DFT results

crystal; space group; method; ΔHf [eV atom⁻¹]
HfNbIr₃Zn; P4/nmm; DFT (r2SCAN); -0.7